Computed values

Co3Al2GeO8 in Imm2 by PBEsol → largest on-site spin moment 2.204 μB
bismuth antimonide Bi3Sb in Pm, no. 6 by LDA → bulk modulus 41 GPa
sodium zinc tin oxide Na2ZnSnO4 in P-1, no. 2 by MACE-MPA-0+D3(BJ) (machine-learned potential) → bulk modulus 102 GPa
BaSrRu2O6 in Amm2, +1% biaxial strain in the (010) plane, other dimensions held by PBE → density of states within about 0.2 eV of the Fermi energy 0.694 states/eV per atom, ΔE vs. the undeformed cell 3.060 meV atom⁻¹, mean biaxial stress (tension positive) 3.525 GPa
TiWCN in R3m, no. 160, under 6 GPa pressure by PBE → atomic volume 10.0 Å³ per atom
Cd-Pb-Bi compound CdPbBi2 in P-4m2, no. 115, at the lattice parameters of CdGeBi2 by LDA → average nearest-neighbor distance 3.118 angstrom, average nearest-neighbor distance at the 8-coordinate Pb site 3.118 angstrom
vanadium tungsten arsenide V9W4As in P63/mmc, no. 194 by PBE → largest on-site spin moment 0.000 μB
Ti-Mo-Ru compound TiMoRu6 in P-6m2, no. 187 by PBEsol → density of states within about 0.2 eV of the Fermi energy 1.262 states/eV per atom
cubic Rb3Bi in Fm-3m by SCAN → atomic volume 45.1 Å³ per atom
InGaAs2 in P3m1 by PET-OMat-S (machine-learned potential) → ΔHf -0.25 eV/atom
sinoite (Si2N2O), under biaxial strain of -3.6% in the (010) plane, other dimensions fixed by PET-OMAD-S+D3(BJ) (machine-learned potential) → ΔE vs. the undeformed cell 27.98 meV atom⁻¹, mean biaxial stress (tension positive) -10.79 GPa
ordered Si0.5Ge0.125Sn0.375 in Cm, no. 8 by PBEsol → a 13.79 angstrom, cell parameter along the b axis 4.144 angstrom, unit-cell parameter c 7.191 angstrom, ρ_calc 4.436 g/cm^3, average nearest-neighbor distance 2.455 angstrom, lattice angle β of the conventional cell 99.60 degrees